Within BLYP, Au1 Fe1 Ni1 (space group No. 107) is found to have a mean density of states in a window of roughly ±0.2 eV centred on EF of 0.956 states/eV per atom, a ⟨vF⟩ of 3.090 10⁵ m/s, a spin polarisation in the vicinity of the Fermi level of -68.24 % and a largest single-site spin moment (m_max) of 2.716 Bohr magnetons.
Cu3Ni (space group Fm-3m) (on the lattice of Cu3Al) was studied in HSE06, where its mean density of states in a window of roughly ±0.2 eV centred on EF equals 0.276 states/eV per atom and its largest single-site spin moment (m_max) equals 0.000 Bohr magnetons.
Within HSE06, Ca1 La1 Pt1 (space group No. 63) is found to have a mean density of states in a window of roughly ±0.2 eV centred on EF of 0.637 states/eV per atom.
La1 Mn2 P4 Ru2 Y1 (space group No. 21) was studied in HSE06, where its mean density of states in a window of roughly ±0.2 eV centred on EF equals 0.328 states/eV per atom.
Within HSE06, Al2 C2 Nb1 Zr3 (space group No. 156) is found to have a mean density of states in a window of roughly ±0.2 eV centred on EF of 0.260 states/eV per atom.
Au1 Ni1 Pd1 Sn2 (space group No. 156) was studied in LDA, where its mean density of states in a window of roughly ±0.2 eV centred on EF equals 0.404 states/eV per atom.
Within HSE06, Nb1 Pt2 S6 (space group No. 12) is found to have a mean density of states in a window of roughly ±0.2 eV centred on EF of 0.272 states/eV per atom.
Zr4W (space group I4/m) was studied in r²SCAN+rVV10, where its mean density of states in a window of roughly ±0.2 eV centred on EF equals 1.160 states/eV per atom.